We ran DFT-LDA on C1 Hf5 N4(110) (C2/m) (film thickness 9.1 Å) and found that its N(E) within ~0.2 eV of E_F is 0.333 states/eV per atom.

We ran GGA-PBEsol on the (101) surface of UNiSb2 (P4/nmm) (7.7 Å film) and found that its N(E) within ~0.2 eV of E_F is 2.145 states/eV per atom, its degree of spin polarisation around E_F is 65.62 % and its highest spin moment of any atom is 2.082 μB.

We ran r²SCAN on a (100)-oriented slab of Au1 Cu1 Si2 Y1 (around 10 angstroms thick, outermost gold swapped out for cadmium) and found that its N(E) within ~0.2 eV of E_F is 0.423 states/eV per atom.

We ran r²SCAN on Cu2 Si1 (P-62m) and found that its N(E) within ~0.2 eV of E_F is 0.222 states/eV per atom.

We ran HSE on a (10-10) film of Ti6Bi2P (about 12 Å thick (on the ordered crystal's own axes), with Ta for the outermost Ti) and found that its N(E) within ~0.2 eV of E_F is 0.531 states/eV per atom.

When La2 O2 Sn3 Y4(101) (I4/mmm) (film thickness 9.1 Å) is calculated with vdW-DF2, the N(E) within ~0.2 eV of E_F is 0.699 states/eV per atom.

We ran GGA-PBEsol on Al1 B2(11-20) (P6/mmm) (film thickness 7.5 Å) and found that its N(E) within ~0.2 eV of E_F is 0.192 states/eV per atom.

We ran r2SCAN+SOC on Ir4 Ru1 (I4/m) and found that its N(E) within ~0.2 eV of E_F is 0.856 states/eV per atom.